{"formula": "silicon carbide", "sg": "P6_3mc, No. 186", "case": "primary Si recoil, 4H polytype, single trajectory of a 88.7 eV PKA on one of the inequivalent sites, coordinated by 4 C, 192-atom supercell at 0 K, recoil direction about 3° from [000-1] and 68° from the direction to a bonded neighbor, impact parameter 0.2 Å with the C atom 3.1 Å ahead", "xc": "r²SCAN molecular dynamics", "number of vacant C sites left": 0.00, "number of vacant Si sites left": 1, "number of atoms left out of place (interstitial, shifted or on another element's site)": 5, "number of atoms that took a like atom's site": 2, "final distance of the struck atom from its site [Å]": 5.1}